Within LC-ωPBE-D3(BJ)/SMD//B3LYP-D4, the aqueous reaction in which the ClO⁻ anion oxidizes the silicon–germanium bond of the SiGe model cluster SiH(OH)₂-GeH₃ (multistep oxidation in 1 M etchant with 3 extra explicit solvent waters) (remark: this method missed its lab check; only the oxidant's O transfer was searched, and its Cl transfer may be much faster; ωB97M-V's barriers for Ge and SiGe are far above those from measured etch rates) is found to have a Gibbs free energy barrier at 25 °C (largest rise from the reactants or any preceding minimum) of 55.4 kJ/mol and a log₁₀(k_TST/s⁻¹) per bond (25 °C, [etchant] = 1 M) of 3.1.
(Ca, W)-codoped t-ZrO₂ (P42/nmc) with dopants on 3.12% and 3.12% of cation sites, respectively (relaxed lattice parameters and positions (zero stress), one Zr₃₀CaWO₆₄ SQS, no configurational averaging) was studied in DFT (r2SCAN) (remark: the same calculation in r2SCAN+rVV10 missed its lab check), where its one third of the trace of the static dielectric tensor at fixed strain equals 56.7, its lowest principal static dielectric constant at constant strain equals 20.0, its intermediate principal clamped static permittivity ε^S equals 61.8 and its ε_max^S (static, largest principal value) equals 88.3.
the reaction Si3H8* → SiH3SiH2* + SiH3* on Si-terminated IrSi(011) (axes b < a < c) precovered with 2.5 CH2CHCH2 per nm² (supercell area of 1.57 nm²) was studied in r2SCAN+rVV10//rev-vdW-DF2 (remark: the same calculation in rev-vdW-DF2 missed its lab check on clean surfaces' barriers; it may split as it lands; the layer rearranges into a higher form than its reference, and a lower one may exist; the path may rise further; only an estimate, as no saddle converged; further bonds break past the saddle), where its activation energy from the adsorbed reactant equals 0.73 eV.
Within RPBE//rev-vdW-DF2, chd adsorbed on Rh(100) (chd: 1,3-cyclohexadiene) (remark: the same calculation in rev-vdW-DF2 missed its lab check) is found to have a binding energy to the surface (negative if bound) of -1.02 eV and a formation energy w.r.t. CH₄(g) + H₂(g) of 6.25 eV.
Within r2SCAN on r2SCAN+rVV10 geometries, an N atom (in C4H12N2Zr; bonded to 2 C and Zr, and to Hf of the surface) of the adsorbed product of the step O-H* + O-Zr(NMe2)3* → (O)2Zr(NMe2)2* + HNMe2 (earlier: Zr(NMe2)4 binds at O-H and loses NMe2 as HNMe2) on hydroxylated monoclinic HfO₂ (1̄11) facet with 2.3 terminal OH and 2.3 μ-OH groups per nm² (coverage = 0.76/nm2) (remark: the product may have lower forms) is found to have a Bader effective charge of nitrogen in the ground state of -1.29 e, a Bader charge on core-ionised N, counting the hole's positive charge of -1.21 e and a core-hole-induced increase in the adsorbate's Bader electron count (overestimates CT) of 0.26.
Hf diffusion via vacancies in titanium monosilicide (space group Pnma, No. 62) (on the Ti site, paired with a V_Ti, axes b < c < a) was studied in DFT (r2SCAN) (remark: not checked against measurements; activation energies built on it missed their lab check), where its Em along [010] equals 3.49 eV, its upper bound on the migration barrier for three-dimensional diffusion equals 4.08 eV and its E_saddle,max (solute hops) − E_min (solute–vacancy pair) equals 3.31 eV.
A Ga atom (bonded to 4 O; 3.88 Å from the defect) at an O vacancy holding one H (charge +1; as H on metal; the missing O was bonded to 2 Ga and 1 Zn; nearest metals Ga at 1.6 Å, Zn at 2.3 Å, Ga at 2.8 Å, Ga at 2.8 Å and Ga at 3.2 Å) in amorphous Ga-Zn oxide (Ga:Zn = 5:1) was studied in LAK on r2SCAN geometries (remark: such values missed their lab check; a learned potential made the glass; the sign means little, as η is near 1), where its ⁷¹Ga quadrupole coupling constant (C_Q) equals 12.2 MHz.
Within DD-PBE0 on HSE06 geometries, Hf at the Ge position (Hf_Ge) in hexagonal germanium dioxide (charge +1, spin 1/2, about C1 symmetry, nucleus: Ge with 4 O at 1.72 to 1.74 Å, 4.33 Å from the atom with the most spin) (remark: the isotropic part lacks core polarization) is found to have an a_iso(⁷³Ge) of 1.07 MHz and a b(⁷³Ge) (hyperfine tensor with A∥ = a + 2b) of -0.03 MHz.
an O vacancy near the interface of amorphous La2O3 on amorphous HfO2 (4.3 Å into the amorphous HfO2 from interface 1, at a site bonded to 3 Hf, Fermi level at the VBM of amorphous La2O3, against O2 molecules) was studied in hybrid DFT (HSE06) (remark: one site in one model; a nearby site is lower; a lower state of another sort isn't counted; includes a wider rearrangement of the stack; a lower structure may be missing; not checked against measurements), where its formation energy of the defect with charge q = +2 equals 0.99 eV.
The reaction F* + H* → HF(g) (recombinative desorption) at two neighbouring top atoms (C-F and C-H) on otherwise H-covered 4H-SiC(000-1) (0.98 nm² cell) was studied in HSE06-D3(BJ)//r2SCAN+rVV10 (remark: not checked against measurements), where its E(separated products) − E(initial state) equals 2.82 eV, its ΔE_rxn to the adsorbed products, prior to product desorption equals 2.43 eV and its energy cost of releasing the product molecule from the surface into the gas phase equals 0.40 eV.
the gas-phase reaction CpTa(CO)₄ + HCOOH → Ta(HCOO)(CO)₄ + cyclopentadiene was studied in ωB97M-V//ωB97X-D3(BJ) (remark: this method missed its lab check on transition metals' reaction enthalpies), where its enthalpy of reaction at 298 K equals 84.0 kJ/mol, its reaction free energy ΔG at 100 °C and 1 bar equals 83.1 kJ/mol, its reaction free energy ΔG at 200 °C and 1 bar equals 82.7 kJ/mol, its reaction free energy ΔG at 300 °C and 1 bar equals 82.3 kJ/mol and its reaction free energy ΔG at 400 °C and 1 bar equals 81.9 kJ/mol.
the aqueous reaction C6H5F3Si (SMILES F[Si](F)(F)c1ccccc1) + H2O → SiF3(OH) + C6H6 (SMILES c1ccccc1) (undissociated molecules at 1 mol/L in pure water, no explicit solvent) was studied in ωB97M-V/SMD//B3LYP-D4 (remark: checked against only a few measurements), where its ΔrG(25 °C) equals -100.3 kJ/mol and its electronic reaction energy equals -87.2 kJ/mol.
Within optB88-vdW//rev-vdW-DF2, CH3OH adsorbed on Ru(10-15) precovered with 1.8 (Cp) per nm² (1.69 nm² cell) (remark: the same calculation in rev-vdW-DF2 missed its lab check on clean surfaces; the clean surface's cell may differ in width) is found to have an adsorption energy relative to that on the clean surface (positive = destabilized) of 0.17 eV.
the aqueous cleavage of the Si-H bond of Si(OSiH3)(SiH3)2-H (a cluster model of silicon's native oxide) by acid hydrolysis with H3O⁺ (extra explicit H2O: 3, etchant: 1 mol/L, pathway: direct, no adduct) was studied in PBE0-D3(BJ)/SMD//B3LYP-D4 (remark: this method missed its lab check; a structure keeps a stray imaginary mode; probably too high, as the hydronium must stay beside the bond), where its relative Gibbs free energy of the TS for Si–O formation, Si–H cleavage and 3 H transfers at 25 °C (separated reactants = 0) equals 120.7 kJ/mol.
The Be–S complex (Be_Al–S_N) in wurtzite aluminum nitride (space group P6₃mc, No. 186) (charge +1, spin 1/2, about Cs symmetry, nucleus: Be with 2 N at 1.63 Å and 1 S at 2.04 Å, part of the defect, 2.5 Å from the atom with the most spin) was studied in hybrid DFT (HSE06), where its atomic p spin population ρp (PAW sphere) equals -0.001 electrons.
An In atom (bonded to 4 O and 1 H; to 5 O without the defect; 1.99 Å from the defect) at an O vacancy with one H 2.6 Å away (charge -1; as H on metal; the missing O was bonded to 3 In; the metals nearest to the vacant site are In at 1.9 Å, In at 2.2 Å, In at 2.3 Å, In at 2.9 Å and Zn at 3.2 Å) in a-In–Ga–Zn–O with cation ratio In:Ga:Zn = 10:1:1 was studied in DFT (r2SCAN) (remark: not checked against measurements; a learned potential made the glass; it may ionize in a larger cell; metals trap two of the electrons, and in HSE06 such forms are almost never as stable as charge +1; without the cell's charged background, about 0.2 eV higher per unit of positive charge; with the core hole its sign may differ), where its initial-state In 1s binding energy relative to the average for indium in the defect-free film equals 0.40 eV and its initial-state In 1s core-level binding energy shift relative to the same atom in the defect-free structure equals 0.26 eV.
Within DFT (r2SCAN), an O atom (bonded to 3 Ga; 3.25 Å from the defect) at an O vacancy holding one H (charge -1; as H on metal; the missing O was bonded to 3 Ga; nearest metals Ga at 1.4 Å, Ga at 1.9 Å, Ga at 2.0 Å, Ga at 3.2 Å and Ga at 3.5 Å) in amorphous ternary oxide containing indium and gallium in a mole ratio of 1 to 5 (remark: not checked against measurements; a learned potential made the glass; metals trap two of the electrons, and in HSE06 such forms are almost never as stable as charge +1; without the cell's charged background, about 0.2 eV higher per unit of positive charge; with the core hole its sign may differ) is found to have an initial-state O 1s binding energy relative to the average for oxygen in the defect-free film of -0.43 eV and an initial-state O 1s core-level binding energy shift relative to the same atom in the defect-free structure of -0.41 eV.
Within rev-vdW-DF2//r2SCAN+rVV10, the etch step *TaOF + *F → TaOF2(g) (the Ta is an adatom, and takes F from the terrace) on Ta(110) + 3.3 F nm⁻² (terrace) (1.23 nm² supercell) (remark: not checked against measurements; its electronic state is in doubt) is found to have an E_act of 0.88 eV and a backward barrier from the adsorbed product state of 0.05 eV.
The etch step (*Ge)2(*GeH)Si(OH) + HF(g) → (*Ge)(*GeH)SiF(OH) + *GeH (HF breaking the Si-Ge back bond) on Si0.5Ge0.5(100), with OH on each dimer's Si and H on its Ge, on alternate sides of the row (at the Si that starts bonded to O at 1.66, Ge at 2.38, Ge at 2.39 and Ge at 2.46 Å, whose 2.38 Å bond breaks, 1.22 nm² cell) was studied in transition-state theory on HSE06-D3(BJ)//r2SCAN+rVV10 with a ωB97M-V cluster correction (remark: r2SCAN+rVV10 missed its lab check on barriers; one random arrangement of the alloy), where its log10 of the rate of passage through the TS in s⁻¹ per free site from the gas-phase reactant at 1 Torr and 25 °C equals -18.2, its log10 of the rate of passage through the TS in s⁻¹ per free site from the gas-phase reactant at 1 Torr and 250 °C equals -9.3, its log10 of the rate of passage through the TS in s⁻¹ per free site from the gas-phase reactant at 1 Torr and 600 °C equals -4.4, its log10(k/s⁻¹) for barrier crossing from the adsorbed state at 25 °C equals -18.2, its log10(k/s⁻¹) for barrier crossing from the adsorbed state at 250 °C equals -4.8 and its log10(k/s⁻¹) for barrier crossing from the adsorbed state at 600 °C equals 2.3.
the reaction AlH3(N(CH3)3)* → AlH3* + N(CH3)3* on Al/Co-terminated CoAl(110) precovered with 6.6 Cl per nm² (supercell area of 0.91 nm²) was studied in harmonic transition-state theory on optB88-vdW//rev-vdW-DF2 (remark: the same calculation in rev-vdW-DF2 missed its lab check on clean surfaces' barriers; no saddle was found on the path; may be too fast, as any rise to the separated fragments isn't counted), where its common logarithm of the reaction probability per surface collision from the gas phase at 300 °C, layer blocking not included equals 0.0.
the reaction CH2CH2I* → C2H4* + I* on Pt(111) was studied in r2SCAN+rVV10//rev-vdW-DF2 (remark: not checked against measurements), where its ΔE of reaction with adsorbates at infinite separation equals -1.60 eV.
Within PBE0-D3(BJ) on r2SCAN+rVV10 geometries, the reaction As-Se + HF → As-F + H-Se of one molecule with one As-Se bond in amorphous As2Se3 (at one 2.4 Å bond picked as typical, with the attacked As bonded to 3 Se, and the leaving Se to 2 As at an angle of 106° to the bond) (remark: a learned potential made the glass) is found to have a theoretical supercell bandgap at the Γ point prior to insertion of the molecule of 2.72 eV, a theoretical zone-center band gap of the supercell with the intact molecule next to the reaction site of 2.73 eV and a theoretical Γ-point electronic gap of the cell in the reaction's final state of 2.70 eV.
A loss peak (mostly the symmetric C-H stretch of CH3 bonded to N) in the infrared difference spectrum (after less before, reacting groups only, field normal to the surface, 20 cm-1 line width) of the step O-H* + (O)2Hf(C5H5)(NMe2)* → (O)3Hf(C5H5)* + HNMe2 (earlier: HfCp(NMe2)3 binds at O-H and loses NMe2 as HNMe2, then the grafted group loses NMe2 as HNMe2 to another O-H) on a-SiO₂ terminated by OH at an areal density of 4.1 nm⁻² (1.5 nm² surface cell) was studied in r2SCAN+rVV10 (remark: not checked against measurements; one small patch, and a learned potential made the glass; the product may have lower forms), where its IR intensity loss per cell (equivalent single line of the same peak height) equals 1.3 km/mol.
Within DFT (r2SCAN), Sn at the Mg position (Sn_Mg) in normal spinel magnesium aluminate is found to have an unpaired electron count at charge +2 of 0.0, an unpaired electron count at charge +1 of 1, an unpaired electron count at charge 0 of 0.0 and an on-site magnetic moment of Sn in the +1 charge state, integrated over the PAW sphere of 0.27 Bohr magnetons.